hydroxylated wurtzite ZnO(0001) surface with 5.6 OH per nm² in bridge sites, surface Zn atom (bonded to 4 O; 1.4 Å below the adsorbate-free surface's top heavy atom; one of 3 alike) beside intact adsorbed SiMe2(NMe2)2, surface coverage 0.92 nm⁻² by HSE06 ΔSCF on r²SCAN+rVV10 geometries (remark: its lab check passed, but had no case like this; the slab has an unscreened polarization field; the slab's own field lowers the top's lines by roughly 0.2 eV against the substrate's; a bond of the surface opens) -> core-level Zn 2p3/2 binding-energy shift (relative to the substrate's own line) 0.26 eV